compound & system & method & remark & result \\
\hline
low-density a-InGaZnO$_4$ (ρ = 5.24 g/cm³) & O atom (bonded to 1 In, 1 Ga and 1 Zn at 1.82 to 2.08 Å), defect-free, quenched sample 7 & LAK on r²SCAN geometries & such values missed their lab check; a learned potential made the glass & C_Q (e²qQ/h) of ¹⁷O 3.86 MHz \\
amorphous 5:1:6 indium-gallium-zinc oxide & O atom (bonded to 2 In and 2 Zn; 3.71 Å from the defect) at interstitial H (charge -1; as a hydroxyl; nearest metals In at 2.2 Å, Zn at 2.4 Å, Zn at 2.5 Å, In at 2.5 Å and In at 2.9 Å) & HSE06 on r²SCAN geometries & such values missed their lab check; a learned potential made the glass; metals trap two of the electrons, and in HSE06 such forms are almost never as stable as charge +1; includes a lasting rearrangement of the glass & C_Q (e²qQ/h) of ¹⁷O 2.56 MHz \\
amorphous Ga-Zn oxide (Ga:Zn = 1:5) & O atom (bonded to 1 Ga and 3 Zn at 1.91 to 2.03 Å), defect-free, quenched sample 1 & DFT-r2SCAN & such values missed their lab check; a learned potential made the glass & C_Q (e²qQ/h) of ¹⁷O -1.81 MHz; asymmetry parameter η of the electric field gradient tensor 0.57 \\
amorphous In-Ga-Zn oxide (In:Ga:Zn = 1:3:6) & O atom (bonded to 4 Zn; 2.51 Å from the defect) at an O vacancy holding two H (charge 0; as two H on metals; the missing O was bonded to 1 Ga and 3 Zn; nearest metals Ga at 1.9 Å, Zn at 2.0 Å, Zn at 2.0 Å, Zn at 2.3 Å and Ga at 3.4 Å) & LAK on r²SCAN geometries & such values missed their lab check; a learned potential made the glass & C_Q (e²qQ/h) of ¹⁷O -3.00 MHz \\
indium zinc oxide (amorphous, 1 In per 2 Zn) & O atom (bonded to 1 In and 3 Zn; 3.57 Å from the defect) at interstitial H (charge -1; as H on metal; nearest metals Zn at 1.6 Å, Zn at 1.8 Å, Zn at 2.3 Å, Zn at 3.1 Å and In at 3.3 Å) & DFT-r2SCAN & such values missed their lab check; a learned potential made the glass; usually not the lowest form at this charge; includes a lasting rearrangement of the glass; the sign means little, as η is near 1 & C_Q (e²qQ/h) of ¹⁷O -2.17 MHz; asymmetry parameter η of the electric field gradient tensor 0.93 \\
amorphous In-Ga-Zn oxide (In:Ga:Zn = 2:1:1) & O atom (bonded to 2 In, 1 Ga and 1 Zn; 3.19 Å from the defect) at an O vacancy (charge +2; the missing O was bonded to 2 In and 2 Zn; nearest metals Zn at 2.2 Å, Zn at 2.4 Å, In at 2.5 Å, In at 2.7 Å and Ga at 2.9 Å) & DFT-r2SCAN & such values missed their lab check; a learned potential made the glass; includes a lasting rearrangement of the glass & C_Q (e²qQ/h) of ¹⁷O 3.90 MHz; asymmetry parameter η of the electric field gradient tensor 0.49 \\
Ga$_2$O$_3$ with an amorphous structure & O atom (bonded to 3 Ga; 2.96 Å from the defect) at an O vacancy (charge +2; the missing O was bonded to 3 Ga; nearest metals Ga at 2.0 Å, Ga at 2.1 Å, Ga at 2.7 Å, Ga at 3.0 Å and Ga at 3.0 Å) & DFT-r2SCAN & such values missed their lab check; a learned potential made the glass & C_Q (e²qQ/h) of ¹⁷O 6.65 MHz; asymmetry parameter η of the electric field gradient tensor 0.30 \\
amorphous 1:1:4 indium-gallium-zinc oxide & O atom (bonded to 4 Zn; to 1 In and 3 Zn without the defect; 2.78 Å from the defect) at interstitial H (charge -1; as a hydroxyl; nearest metals Zn at 2.2 Å, Zn at 2.7 Å, In at 2.7 Å, Zn at 2.7 Å and Zn at 2.8 Å) & DFT-r2SCAN & such values missed their lab check; a learned potential made the glass; it may ionize in a larger cell; metals trap two of the electrons, and in HSE06 such forms are almost never as stable as charge +1 & C_Q (e²qQ/h) of ¹⁷O -2.11 MHz; asymmetry parameter η of the electric field gradient tensor 0.71 \\
amorphous 2:1:2 indium-gallium-zinc oxide & O atom (bonded to 1 In and 3 Zn; 3.68 Å from the defect) at interstitial H (charge +1; as a hydroxyl; nearest metals Ga at 2.3 Å, Ga at 2.3 Å, Zn at 2.7 Å, In at 2.8 Å and Zn at 3.0 Å) & LAK on r²SCAN geometries & such values missed their lab check; a learned potential made the glass; the sign means little, as η is near 1 & C_Q (e²qQ/h) of ¹⁷O -2.40 MHz \\
amorphous 1:1:2 indium-gallium-zinc oxide & O atom (bonded to 2 Ga and 1 Zn at 1.84 to 2.02 Å), defect-free, quenched sample 4 & LAK on r²SCAN geometries & such values missed their lab check; a learned potential made the glass; the sign means little, as η is near 1 & C_Q (e²qQ/h) of ¹⁷O 4.17 MHz \\
indium zinc oxide (amorphous, 5 In per 1 Zn) & O atom (bonded to 3 In and 1 Zn at 2.07 to 2.26 Å), defect-free, quenched sample 1 & LAK on r²SCAN geometries & such values missed their lab check; a learned potential made the glass & C_Q (e²qQ/h) of ¹⁷O 2.77 MHz \\
indium gallium oxide (amorphous, 1 In per 2 Ga) & O atom (bonded to 2 In and 2 Ga; to 1 In and 2 Ga without the defect; 2.99 Å from the defect) at an O vacancy (charge 0; the missing O was bonded to 1 In and 2 Ga; nearest metals Ga at 1.4 Å, Ga at 2.0 Å, In at 2.1 Å, Ga at 3.4 Å and Ga at 3.4 Å) & LAK on r²SCAN geometries & such values missed their lab check; a learned potential made the glass & C_Q (e²qQ/h) of ¹⁷O 2.94 MHz \\
amorphous 5:1:3 indium-gallium-zinc oxide & O atom (bonded to 2 In and 1 Zn; 3.15 Å from the defect) at an O vacancy holding one H (charge +1; as H on metal; the missing O was bonded to 1 Ga and 2 Zn; nearest metals Ga at 1.8 Å, Zn at 2.0 Å, Zn at 2.3 Å, Zn at 2.9 Å and Zn at 3.2 Å) & LAK on r²SCAN geometries & such values missed their lab check; a learned potential made the glass & C_Q (e²qQ/h) of ¹⁷O 5.29 MHz \\
amorphous 4:2:3 indium-gallium-zinc oxide & O atom (neighbours Zn at 1.89 Å (which has 4 O), Zn at 1.96 Å (4 O), In at 2.05 Å (4 O), In at 2.62 Å (6 O); 1.84 Å from the defect) at an O vacancy (charge +2; the missing O was bonded to 2 In, 1 Ga and 1 Zn; nearest metals Zn at 2.0 Å, In at 2.2 Å, Ga at 2.3 Å, In at 2.6 Å and Zn at 3.1 Å) & HSE06 on r²SCAN geometries & such values missed their lab check; a learned potential made the glass & C_Q (e²qQ/h) of ¹⁷O 3.25 MHz; asymmetry parameter η of the electric field gradient tensor 0.69 \\
indium zinc oxide (amorphous, 1 In per 1 Zn) & O atom (bonded to 2 In and 2 Zn; to 1 In and 2 Zn without the defect; 3.90 Å from the defect) at an O vacancy holding two H (charge 0; as two H on metals; the missing O was bonded to 4 In; nearest metals In at 2.1 Å, In at 2.1 Å, In at 2.3 Å, In at 2.5 Å and In at 3.5 Å) & DFT-r2SCAN & such values missed their lab check; a learned potential made the glass; includes a lasting rearrangement of the glass & C_Q (e²qQ/h) of ¹⁷O 2.62 MHz; asymmetry parameter η of the electric field gradient tensor 0.27 \\
amorphous In-Ga-Zn oxide (In:Ga:Zn = 1:3:2) & O atom (bonded to 2 In and 1 Ga; 2.83 Å from the defect) at interstitial H (charge -1; as a hydroxyl; nearest metals Zn at 2.4 Å, Zn at 2.5 Å, Zn at 2.8 Å, In at 2.9 Å and Ga at 2.9 Å) & DFT-r2SCAN & such values missed their lab check; a learned potential made the glass; metals trap two of the electrons, and in HSE06 such forms are almost never as stable as charge +1 & C_Q (e²qQ/h) of ¹⁷O 4.43 MHz; asymmetry parameter η of the electric field gradient tensor 0.55 \\
amorphous 3:1:2 indium-gallium-zinc oxide & O atom (bonded to 3 In and 1 Zn at 2.04 to 2.25 Å), defect-free, quenched sample 2 & DFT-r2SCAN & such values missed their lab check; a learned potential made the glass & C_Q (e²qQ/h) of ¹⁷O -2.75 MHz; asymmetry parameter η of the electric field gradient tensor 0.24 \\
amorphous 1:2:1 indium-gallium-zinc oxide & O atom (bonded to 2 In, 1 Ga and 1 Zn; 3.93 Å from the defect) at interstitial H (charge -1; as a hydroxyl; nearest metals Ga at 2.4 Å, In at 2.5 Å, Ga at 2.8 Å, Ga at 2.9 Å and In at 3.0 Å) & LAK on r²SCAN geometries & such values missed their lab check; a learned potential made the glass; it may ionize in a larger cell; metals trap two of the electrons, and in HSE06 such forms are almost never as stable as charge +1; includes a lasting rearrangement of the glass & C_Q (e²qQ/h) of ¹⁷O 3.31 MHz \\
amorphous In-Ga oxide (In:Ga = 2:1) & O atom (of a hydroxyl; neighbours In at 2.17 Å (which has 6 O), In at 2.19 Å (6 O), In at 2.24 Å (6 O); H at 1.013 Å; 1.01 Å from the defect) at interstitial H (charge +1; as a hydroxyl; nearest metals In at 2.4 Å, In at 2.6 Å, In at 2.7 Å, In at 2.7 Å and Ga at 2.9 Å) & HSE06 on r²SCAN geometries & such values missed their lab check; a learned potential made the glass; the sign means little, as η is near 1 & C_Q (e²qQ/h) of ¹⁷O -3.35 MHz; asymmetry parameter η of the electric field gradient tensor 0.90 \\
amorphous In-Ga oxide (In:Ga = 1:1) & O atom (bonded to 3 In; 3.05 Å from the defect) at an O vacancy holding two H (charge +2; as one H on metal and a hydroxyl; the missing O was bonded to 1 In and 2 Ga; nearest metals Ga at 1.8 Å, Ga at 1.9 Å, In at 2.4 Å, Ga at 3.4 Å and In at 3.8 Å) & LAK on r²SCAN geometries & such values missed their lab check; a learned potential made the glass; the sign means little, as η is near 1 & C_Q (e²qQ/h) of ¹⁷O 3.24 MHz \\
gallium zinc oxide (amorphous, 5 Ga per 1 Zn) & O atom (bonded to 3 Ga and 1 Zn; to 3 Ga without the defect; 2.60 Å from the defect) at an O vacancy holding two H (charge +2; as one H on metal and a hydroxyl; the missing O was bonded to 2 Ga and 2 Zn; nearest metals Ga at 1.8 Å, Zn at 2.2 Å, Ga at 2.3 Å, Zn at 2.5 Å and Ga at 3.2 Å) & DFT-r2SCAN & such values missed their lab check; a learned potential made the glass; the sign means little, as η is near 1 & C_Q (e²qQ/h) of ¹⁷O 2.25 MHz; asymmetry parameter η of the electric field gradient tensor 0.99 \\
amorphous 3:2:1 indium-gallium-zinc oxide & O atom (bonded to 2 In and 1 Ga at 1.85 to 2.12 Å), defect-free, quenched sample 1 & r²SCAN with semicore states & such values missed their lab check; a learned potential made the glass & C_Q (e²qQ/h) of ¹⁷O 5.25 MHz \\
amorphous 10:1:1 indium-gallium-zinc oxide & O atom (bonded to 4 In; 2.58 Å from the defect) at interstitial H (charge -1; as a hydroxyl; nearest metals Zn at 2.5 Å, In at 2.6 Å, In at 2.6 Å, In at 3.0 Å and In at 3.3 Å) & LAK on r²SCAN geometries & such values missed their lab check; a learned potential made the glass; it may ionize in a larger cell; metals trap two of the electrons, and in HSE06 such forms are almost never as stable as charge +1 & C_Q (e²qQ/h) of ¹⁷O 1.62 MHz \\
amorphous In-Ga-Zn oxide (In:Ga:Zn = 4:1:1) & O atom (bonded to 4 In at 2.14 to 2.63 Å), defect-free, quenched sample 2 & r²SCAN with semicore states & such values missed their lab check; a learned potential made the glass & C_Q (e²qQ/h) of ¹⁷O -1.56 MHz \\
indium gallium oxide (amorphous, 1 In per 5 Ga) & O atom (bonded to 1 In and 3 Ga at 1.86 to 2.32 Å), defect-free, quenched sample 2 & r²SCAN with semicore states & such values missed their lab check; a learned potential made the glass & C_Q (e²qQ/h) of ¹⁷O -2.67 MHz \\
amorphous Ga-Zn oxide (Ga:Zn = 2:1) & O atom (bonded to 2 Ga and 1 Zn; 3.03 Å from the defect) at an O vacancy holding two H (charge +2; as one H on metal and a hydroxyl; the missing O was bonded to 3 Ga; nearest metals Ga at 1.6 Å, Ga at 2.0 Å, Ga at 2.3 Å, Zn at 3.1 Å and Ga at 3.2 Å) & DFT-r2SCAN & such values missed their lab check; a learned potential made the glass; the sign means little, as η is near 1 & C_Q (e²qQ/h) of ¹⁷O -4.69 MHz; asymmetry parameter η of the electric field gradient tensor 0.95 \\
amorphous 3:1:1 indium-gallium-zinc oxide & O atom (bonded to 2 In and 1 Zn; 2.70 Å from the defect) at an O vacancy holding two H (charge 0; as two H on metals; the missing O was bonded to 3 In and 1 Ga; nearest metals Ga at 1.8 Å, In at 2.3 Å, In at 2.7 Å, In at 2.7 Å and In at 3.4 Å) & HSE06 on r²SCAN geometries & such values missed their lab check; a learned potential made the glass & C_Q (e²qQ/h) of ¹⁷O 6.18 MHz \\
amorphous In-Zn oxide (In:Zn = 2:1) & O atom (bonded to 3 In and 1 Zn at 1.92 to 2.23 Å), defect-free, quenched sample 2 & r²SCAN with semicore states & such values missed their lab check; a learned potential made the glass & C_Q (e²qQ/h) of ¹⁷O -1.94 MHz \\